DFT results

formula  space group  theory  result
NaYPo2  R-3m  PBEsol  bulk modulus 29 GPa
AlBNSb  P3m1  r2SCAN+rVV10  lattice constant a 3.241 Å; lattice constant c 19.59 Å; density 4.851 g/cm³; mean distance to the nearest neighbour 1.986 Å; shortest distance from B to its first shell of neighbours 1.461 Å; longest distance from B to its first shell of neighbours 2.183 Å
CaCoGe  P4/nmm  r2SCAN  theoretical band gap 0.00 eV
copper iron sulfide (CuFeS2)  I-4  PBEsol  magnetic moment 0.00 μB/atom